Simulation summary

* amorphous SiO2 surface at a coverage of 4.1 OH per nm², O atom (in C4H11O3Si; bonded to C and Si; accepting an H bond from O) of the adsorbed product of the step O-Si(OEt)3* + H2O → O-Si(OH)(OEt)2* + EtOH (earlier: Si(OEt)4 binds at O-H and loses OEt as EtOH), coverage 0.69 per nm²: r2SCAN on r2SCAN+rVV10 geometries (remark: one small patch, and a learned potential made the glass; the surface is metastable, as it has a lower form; the product may have lower forms) net Bader charge of the oxygen atom in the ground state -1.38 e, Bader charge of O with the core hole (hole charge included) -0.78 e, Bader electrons gained by the adsorbate upon core-hole creation (overestimates the charge transfer) 0.11